First-principles data

Calculations on the band of the Si-N stretch of NH2 bonded to Hf and Si (one mode per cell) at the reacting site after the step N-H* + HfCl4 → N-HfCl3* + HCl on Si(100)-(2×1), with one NH2 and one H on each dimer, and every NH2 on the same side of the row (1.2 nm² cell) with GGA-PBEsol (remark: not checked against measurements; the product may have lower forms; rough, from few k-points) yield an IR intensity per cell summed over both in-plane directions of 45 km/mol.

Calculations on the band of the bend of CH bonded to two C and Hf (mixed with the C-C stretch of CH bonded to two C and Hf; the 3rd highest in wavenumber of 5 such; 2 modes per cell) at the reacting site before the step O-Hf(C5H5)(NMe2)2* → O-HfH(C5H5)(NMe2)* + MeN=CH2 (earlier: HfCp(NMe2)3 binds at O-H and loses NMe2 as HNMe2) on α-cristobalite SiO2(101) with 4.9 single silanols per nm² (1.6 nm² cell) with r²SCAN+rVV10 (remark: not checked against measurements) yield an integrated IR absorption intensity per cell, polarised along the surface normal of 0.3 km/mol.